At the RPBE level, C at a vacancy of Cu near Cu on Al's site in Cu2Al3 (space group P-3m1, trigonal) (replacing one 2d Al atom) (remark: not checked against measurements; a lower pair with a displaced host atom isn't counted; may depend on the cell's size) shows a formation energy relative to that of C's most stable site (extreme Cu-rich limit, where a native defect costs no energy) of 0.00 eV, a formation energy relative to that of C's most stable site (extreme Al-rich limit, where a native defect costs no energy) of 0.50 eV and a formation energy relative to that of C's most stable site (chemical potentials midway between their two extremes) of 0.24 eV.